{"formula": "Zn2SnO4", "sg": "Cmmm", "case": "interstitial H", "xc": "HSE06", "(+1/0) donor level above the valence band [eV]": 2.47, "(+1/0) donor level below the conduction band [eV]": 0.01}
{"formula": "AgPS", "sg": "Pnma", "case": "vacant Ag site (Va_{Ag}), in the growth that favours it most", "xc": "r2SCAN with HSE06 band edges", "charge-state 0 formation energy (E_F at the VB maximum) [eV]": 0.77, "charge-state -1 formation energy (E_F at the VB maximum) [eV]": 0.81}
{"formula": "PrNaTe2", "sg": "Fd-3m", "case": "Zr-on-Pr substitution (Zr_{Pr})", "xc": "r2SCAN+rVV10 with HSE06 band edges", "remark": "further charges may be stable", "no-phonon line energy for hole trapping by the defect in charge state 0 [eV]": 1.36, "Franck–Condon relaxation energy on hole trapping by the 0 charge state [eV]": 0.23, "average vibrational quantum for hole capture by a center of charge 0 [meV]": 16, "lower bound on the Huang–Rhys factor S for hole capture in charge state 0": 14.1, "crossing-point barrier for nonradiative multiphonon hole capture by the center in charge state 0 [eV]": 1.42, "emission peak energy for radiative hole capture in charge state 0 [eV]": 1.13}
{"formula": "Ag2BaF2SrTe2", "sg": "P4mm", "case": "Tm-on-Ag substitution", "xc": "r2SCAN with HSE06 band edges", "remark": "4f levels left out", "(0/-2) transition level above the valence band [eV]": 2.13, "(0/-2) transition level below the conduction band [eV]": 0.16}